compound & system & theory & remark & result \\
\hline
gaseous GaHMe2 & name: hydridodimethylgallium & PBE0-D3(BJ)//ωB97X-D3(BJ) & not checked against measurements; the ion is at best metastable & electron affinity (adiabatic) -0.03 eV; anion VDE 0.68 eV \\
gaseous Mo(CF3)F4 & name: tetrafluoro(trifluoromethyl)molybdenum & ωB97M-V//ωB97X-D3(BJ) & not checked against measurements & electron affinity (adiabatic) 3.79 eV \\
gaseous W(O)H & name: hydridooxotungsten & B2GP-PLYP-D3(BJ)//ωB97X-D3(BJ) & not checked against measurements; spin-contaminated & electron affinity (adiabatic) 1.38 eV; anion VDE 1.38 eV \\
gaseous CoCp(C2H4)2 & name: (cyclopentadienyl)bis(ethylene)cobalt & ωB97M-V//ωB97X-D3(BJ) & not checked against measurements; the double hybrid and the other functionals disagree; spin-contaminated & electron affinity (adiabatic) 0.44 eV; anion VDE 0.91 eV \\
gaseous SiF3 & name: silicon trifluoride & PBE0-D3(BJ)//ωB97X-D3(BJ) & this method's mean absolute error is over its lab check's limit & electron affinity (adiabatic) 2.29 eV \\
gaseous TaCl3(NEtMe) & name: trichloro(ethylmethylamido)tantalum & r2SCAN-D4//ωB97X-D3(BJ) & not checked against measurements; a ground state's spin is unsure & electron affinity (adiabatic) 0.99 eV; anion VDE 1.52 eV \\
gaseous CH3CHCH2CH2CH2CH3 & - & ωB97M-V//ωB97X-D3(BJ) & not checked against measurements; the ion is at best metastable & electron affinity (adiabatic) -0.13 eV \\
gaseous Hf(OMe)4(OH2) & name: aquatetramethoxohafnium & r2SCAN-D4//ωB97X-D3(BJ) & not checked against measurements; more diffuse functions might bind the anion more; the ion is at best metastable & electron affinity (adiabatic) 0.00 eV; anion VDE 0.19 eV \\
gaseous Cr(CO)6 & name: hexacarbonylchromium & ωB97M-V//ωB97X-D3(BJ) & not checked against measurements & electron affinity (adiabatic) 0.30 eV; anion VDE 1.47 eV \\
gaseous SbH2(SiH3) & name: dihydrido(silyl)antimony & B2GP-PLYP-D3(BJ)//ωB97X-D3(BJ) & not checked against measurements; the ion is at best metastable & electron affinity (adiabatic) -0.20 eV; anion VDE 0.80 eV \\
gaseous CH3Br & name: bromomethane & r2SCAN-D4//ωB97X-D3(BJ) & not checked against measurements & adiabatic EA (anion relaxes to weakly associated fragments) 0.64 eV; negative-ion vertical detachment energy (ion made up of loosely held fragments) 3.47 eV \\
gaseous HfF3(CO) & name: carbonyltrifluorohafnium & ωB97M-V//ωB97X-D3(BJ) & not checked against measurements & electron affinity (adiabatic) 1.46 eV \\
gaseous BMe2(NH3) & name: amminedimethylboron & ωB97M-V//ωB97X-D3(BJ) & not checked against measurements; the ion is at best metastable; a dipole-bound anion wouldn't show in this basis & adiabatic EA (anion relaxes to weakly associated fragments) -0.41 eV \\
gaseous SeCl2 & name: selenium dichloride & CCSD(T)//ωB97X-D3(BJ) & - & electron affinity (adiabatic) 2.37 eV \\
gaseous CMe & name: methylcarbon & CCSD(T)//ωB97X-D3(BJ) & - & electron affinity (adiabatic) 0.51 eV \\
gaseous Pd(allyl)2 & name: bis(allyl)palladium & ωB97M-V//ωB97X-D3(BJ) & not checked against measurements; the ion is at best metastable & electron affinity (adiabatic) -0.06 eV; anion VDE 0.79 eV \\